DFT results

Ba3Mg2Cu2Sb4 in P-3m1, Sn substituting for Sb (4-fold site), 1 in 16; r2SCAN+D3(BJ)-ATM (remark: doubtful: the moment doesn't fit the electron count, so bands are partly filled on this k-mesh); total magnetic moment per cell: 0.555 μB; maximum spin magnetic moment on a single atom: 0.116 μB
SrBPO5 in P3_1, silicon at the phosphorus position, 1 in 9; DFT-r2SCAN; total magnetic moment per cell: 1 μB; maximum spin magnetic moment on a single atom: 0.176 μB
Ta3Nb4N7 in P3m1, bismuth at the tantalum position (site 3 of 3), 16.7% Bi; DFT-r2SCAN (remark: doubtful); total magnetic moment per cell: 0.141 μB; maximum spin magnetic moment on a single atom: 0.025 μB
Ni3In in P63/mmc, Ta substituting for In, 1 in 6; DFT-PBEsol (remark: doubtful); total magnetic moment per cell: 0.000 μB
GeNO2 in Pm, gallium at the germanium position (site 2 of 2), 1 in 8; TM; total magnetic moment per cell: 1 μB; maximum spin magnetic moment on a single atom: 0.330 μB
Rb3FeO3 in C2/m, cadmium at the iron position, 1 in 4; DFT-PBEsol; total magnetic moment per cell: 4 μB; maximum spin magnetic moment on a single atom: 3.388 μB
rock-salt PbSe in Fm-3m, Hf substituting for Pb, 3.7% Hf; DFT-PBEsol; total magnetic moment per cell: 0.029 μB; maximum spin magnetic moment on a single atom: 0.002 μB
MgY2HfO6 in R3, neutral Mg-on-Hf antisite, 40-atom cell; r2SCAN+D3(BJ); total magnetic moment per cell: 2 μB; maximum spin magnetic moment on a single atom: 0.247 μB
CaIrO3-type MgSiO3, manganese at the silicon position, 1 in 6; DFT-PBEsol; total magnetic moment per cell: 3 μB; maximum spin magnetic moment on a single atom: 2.644 μB
ordered Pb2SnS1.5Te1.5 in P3m1, lithium at the tin position (next to 3 S and 3 Te), 1 in 6; AM05 (remark: doubtful); total magnetic moment per cell: 0.009 μB; maximum spin magnetic moment on a single atom: 0.001 μB
SrBe2PAs in I4mm, neutral beryllium vacancy, 25-atom cell; DD-r2SCANH (remark: doubtful); total magnetic moment per cell: 0.250 μB; maximum spin magnetic moment on a single atom: 0.037 μB
RbSn2Cl5 in I4/mcm, Ga substituting for Sn, 25% Ga; SCAN; total magnetic moment per cell: 1 μB; maximum spin magnetic moment on a single atom: 0.406 μB
LaTaN2O in Pmc2_1, carbon at the nitrogen position (6-fold site), 1 in 16; r2SCAN+D3(BJ); total magnetic moment per cell: 1 μB; maximum spin magnetic moment on a single atom: 0.317 μB
SrZrGe2O7 in C2, nitrogen at the oxygen position (site 3 of 4), 1 in 21; HLE17; total magnetic moment per cell: 1 μB; maximum spin magnetic moment on a single atom: 0.671 μB
Ti2VO6 in P42/mnm, neutral H interstitial, 36-atom cell; optB88-vdW+U; total magnetic moment per cell: 5 μB; maximum spin magnetic moment on a single atom: 1.223 μB
Hf2FePtSb2 in I-42d, neutral iron antisite on the antimony site, 24-atom cell; DFT-r2SCAN (remark: doubtful); total magnetic moment per cell: 3.001 μB; maximum spin magnetic moment on a single atom: 3.278 μB
triclinic CuWO4, indium at the copper position, 1 in 4; r2SCAN+rVV10 (remark: not the ground state); total magnetic moment per cell: 2 μB; maximum spin magnetic moment on a single atom: 0.547 μB
wolframite-type MgMoO4, germanium at the oxygen position (next to 1 Mg and 2 Mo), 1 in 16; DFT-PBEsol; total magnetic moment per cell: 0.000 μB
hexagonal La2O3, silicon at the oxygen position (6-fold site), 5.56% Si; DFT-PBEsol; total magnetic moment per cell: 2 μB
GaAl4B3N8 in Cm, neutral aluminum vacancy (site 3 of 4), 48-atom cell; HLE17; total magnetic moment per cell: 2.998 μB; maximum spin magnetic moment on a single atom: 0.649 μB
Mn3Al9Si in P63/mmc, Mo substituting for Mn, 1 in 6; DFT (LDA) (remark: doubtful: the moment doesn't fit the electron count, so bands are partly filled on this k-mesh); total magnetic moment per cell: 3.567 μB; maximum spin magnetic moment on a single atom: 1.074 μB
HfVO4 in C2/m, scandium at the vanadium position, 1 in 6; DFT-PBEsol; total magnetic moment per cell: 4 μB; maximum spin magnetic moment on a single atom: 0.662 μB
ordered Cd0.625Zn0.375Se0.25Te0.75 in R3m, neutral cadmium vacancy (site 4 of 5), 48-atom cell; SCAN+rVV10 (remark: doubtful: the moment doesn't fit the electron count, so bands are partly filled on this k-mesh); total magnetic moment per cell: 0.792 μB; maximum spin magnetic moment on a single atom: 0.109 μB
Ti2Si3C5 in I-4m2, boron at the carbon position (next to 2 Si and 2 Ti), 1 in 25; DFT-PBEsol; total magnetic moment per cell: 1 μB; maximum spin magnetic moment on a single atom: 0.251 μB